Computed values

(O2)BiF6 (P-1)
functional: r²SCAN+rVV10
smallest oxygen–oxygen separation d_min: 1.14 Å
shortest Bi–F bond length: 1.98 Å

Sr2Pd3BiSb4 (P-4m2)
functional: r²SCAN+rVV10
shortest Pd–Sb bond length: 2.63 Å
shortest Bi–Sb bond length: 3.01 Å
shortest Sr–Sb bond length: 3.51 Å

Li2V2F7 (P-1)
functional: r²SCAN+U
shortest Li–F bond length: 1.80 Å
shortest V–F bond length: 1.89 Å

NaLiOsBr6 (P-31c)
functional: r²SCAN+rVV10
shortest Os–Br bond length: 2.49 Å
shortest Li–Br bond length: 2.67 Å
shortest Na–Br bond length: 2.92 Å

NaReO2F4 (P-421m)
functional: r²SCAN+rVV10
shortest Re–O bond length: 1.68 Å
shortest Re–F bond length: 1.87 Å
shortest Na–F bond length: 2.24 Å

CaNi4Ge (Cmmm)
functional: r2SCAN meta-GGA
shortest Ni–Ge bond length: 2.41 Å
smallest nickel–nickel separation d_min: 2.44 Å
shortest Ca–Ni bond length: 2.81 Å

Li3LaBi2 (P-3m1)
functional: r2SCAN meta-GGA
shortest Li–Bi bond length: 2.84 Å
smallest lithium–lithium separation d_min: 2.94 Å
shortest La–Bi bond length: 3.36 Å

NaFeF6 (P42nm)
functional: r²SCAN+U
shortest Fe–F bond length: 1.75 Å
shortest Na–F bond length: 2.24 Å

Sc6As3P2Te (C2/m)
functional: r2SCAN meta-GGA
shortest Sc–As bond length: 2.64 Å
shortest Sc–P bond length: 2.66 Å
shortest Sc–Te bond length: 2.87 Å

CoPd2Pt5 (Fmmm)
functional: r2SCAN meta-GGA
smallest platinum–platinum separation d_min: 2.72 Å
shortest Co–Pt bond length: 2.74 Å
smallest palladium–palladium separation d_min: 2.75 Å

EuYRh2B2N2 (P4mm)
functional: r2SCAN meta-GGA
shortest B–N bond length: 1.45 Å
shortest Rh–B bond length: 2.18 Å
shortest Y–N bond length: 2.33 Å
shortest Eu–N bond length: 2.38 Å

CsAuI2Br (I4/mmm)
functional: r²SCAN+rVV10
shortest Au–Br bond length: 2.46 Å
shortest Au–I bond length: 2.68 Å
shortest Cs–I bond length: 4.07 Å

La5Al2Sn (I4/mcm)
functional: r2SCAN meta-GGA
smallest aluminum–aluminum separation d_min: 2.80 Å
shortest La–Al bond length: 3.26 Å
shortest La–Sn bond length: 3.47 Å

Y3Pd7Si4 (C2/m)
functional: r2SCAN meta-GGA
shortest Pd–Si bond length: 2.43 Å
shortest Y–Si bond length: 2.96 Å

ZrCo6Ge6 (P6/mmm)
functional: r2SCAN meta-GGA
shortest Co–Ge bond length: 2.40 Å
smallest germanium–germanium separation d_min: 2.45 Å
shortest Zr–Ge bond length: 2.62 Å

BaPt3GeSi (Cmcm)
functional: r2SCAN meta-GGA
shortest Pt–Si bond length: 2.31 Å
shortest Pt–Ge bond length: 2.44 Å
shortest Ba–Pt bond length: 3.03 Å

Zr2Ru5SnSi2 (P4/mbm)
functional: r2SCAN meta-GGA
shortest Ru–Si bond length: 2.34 Å
shortest Ru–Sn bond length: 2.73 Å
shortest Zr–Si bond length: 2.79 Å

Sr2As6O11 (P1)
functional: r2SCAN meta-GGA
shortest As–O bond length: 1.67 Å
shortest Sr–O bond length: 2.51 Å

CuBe2Cl6 (C2/c)
functional: r²SCAN+U+rVV10
shortest Be–Cl bond length: 2.02 Å
shortest Cu–Cl bond length: 2.28 Å

Fr2ZnPb (Cmcm)
functional: r2SCAN meta-GGA
shortest Zn–Pb bond length: 2.66 Å
shortest Fr–Zn bond length: 3.93 Å

SrCa7Mn6Cr2O23 (P1)
functional: r²SCAN+U
shortest Cr–O bond length: 1.70 Å
shortest Mn–O bond length: 1.87 Å
shortest Ca–O bond length: 2.28 Å
shortest Sr–O bond length: 2.42 Å

Na5AmTaP4 (Cc)
functional: r2SCAN meta-GGA
shortest Ta–P bond length: 2.38 Å
shortest Na–P bond length: 2.85 Å
shortest Am–P bond length: 2.90 Å

Ba6AuZn2N (P21/c)
functional: r2SCAN meta-GGA
shortest Ba–N bond length: 2.74 Å
shortest Ba–Au bond length: 3.26 Å
shortest Ba–Zn bond length: 3.45 Å

C2H16B9N (P21)
functional: r²SCAN+rVV10
shortest C–H bond length: 1.09 Å
shortest C–N bond length: 1.15 Å
shortest H–B bond length: 1.19 Å

Tl2Sc2SnS6 (C2/m)
functional: r²SCAN+rVV10
shortest Sn–S bond length: 2.56 Å
shortest Sc–S bond length: 2.59 Å
shortest Tl–S bond length: 3.17 Å

YPtAl6 (P4/mmm)
functional: r2SCAN meta-GGA
smallest aluminum–aluminum separation d_min: 2.48 Å
shortest Pt–Al bond length: 2.54 Å
shortest Y–Al bond length: 3.21 Å

K3Ho3ZrSe8 (R-3m)
functional: r²SCAN+rVV10
shortest Zr–Se bond length: 2.73 Å
shortest Ho–Se bond length: 2.83 Å
shortest K–Se bond length: 3.25 Å

Ra2ScO3Cl (P4/nmm)
functional: r2SCAN meta-GGA
shortest Sc–O bond length: 1.96 Å
shortest Ra–O bond length: 2.79 Å
shortest Ra–Cl bond length: 3.22 Å

CoNiIr (Cmcm)
functional: r2SCAN meta-GGA
shortest Co–Ni bond length: 2.55 Å
shortest Ni–Ir bond length: 2.55 Å

CaPd2B (P6222)
functional: r2SCAN meta-GGA
shortest Pd–B bond length: 2.09 Å
shortest Ca–B bond length: 3.00 Å

Pd7AgGa2 (I4/mmm)
functional: r2SCAN meta-GGA
shortest Pd–Ga bond length: 2.48 Å
shortest Pd–Ag bond length: 2.81 Å
smallest palladium–palladium separation d_min: 2.81 Å

KCu2TeCl8 (P-1)
functional: r²SCAN+U+rVV10
shortest Cu–Cl bond length: 2.22 Å
shortest Te–Cl bond length: 2.50 Å
shortest K–Cl bond length: 3.07 Å